Simulation summary

crystal, theory, remark, result
tetragonal CdZnTe2 (100) [zincblende (110)]/chalcopyrite ZnSnSb2 (110) interface, r2SCAN+rVV10, -, work of separation 1.00 J/m²; shortest distance across 2.59 Å; interface dipole 0.06 eV
L12 ThRh3 (110)/cubic TiNiSn (110) interface, r2SCAN+rVV10, this method failed a lab check: work of separation, work of separation 4.26 J/m²
cubic LuMg (100)/cubic SrS (100) interface, r2SCAN+rVV10, this method failed a lab check: work of separation, work of separation 0.89 J/m²
AgMg (110)–Mo5Si3 (101) interface, r2SCAN+rVV10, -, work of separation 2.49 J/m²; work of adhesion (at most twice the metal's surface energy) 2.18 J/m²; contact angle 0 degrees; spacing 1.90 Å
orthorhombic YSi (010)/rhombohedral ScBO3 (10-11) interface, r2SCAN+rVV10, this method failed a lab check: work of separation, work of separation 1.34 J/m²
Cmcm NiB(010) on Ia-3 In2O3(110), r2SCAN+rVV10, this method failed a lab check: work of separation, work of separation 1.35 J/m²
cubic GaSb (110)/tetragonal Ga2AsP (112) [zincblende (110)] interface, r2SCAN+rVV10, -, work of separation 0.75 J/m²; shortest distance across 2.41 Å; interface dipole -0.27 eV
cubic LaSe (100)/orthorhombic Nb3B4 (001) interface, r2SCAN+rVV10, -, work of separation 1.93 J/m²; shortest distance across 2.58 Å; contact potential -1.79 eV
cubic AuZn (111)/trigonal Ni2In3 (0001) interface, r2SCAN+rVV10, -, work of separation 2.61 J/m²; shortest distance across 2.61 Å; contact potential 0.23 eV
Au(111) on RuO2(110) (rutile structure), r2SCAN+rVV10, -, work of separation 1.31 J/m²; work of adhesion (at most twice the metal's surface energy) 1.31 J/m²; contact angle 86 degrees; spacing 1.71 Å
bcc Nb (110)/cubic RbBr (100) interface, r2SCAN+rVV10, this method failed a lab check: work of separation, work of separation 0.46 J/m²
Pt3Sn (111)–TaN-terminated ε-TaN-type TaN (11−21) interface, r2SCAN+rVV10, this method failed its lab check, work of separation 2.97 J/m²; work of adhesion (at most twice the metal's surface energy) 2.97 J/m²; contact angle 42 degrees